DFT results

When YInScAlN4 (P2/m) is calculated with revPBE (remark: doubtful: it includes the strain energy of another functional's geometry), the alloy formation enthalpy from the P2/m parent compounds Y2ScAlN4 and In2ScAlN4 is -30.87 meV atom⁻¹.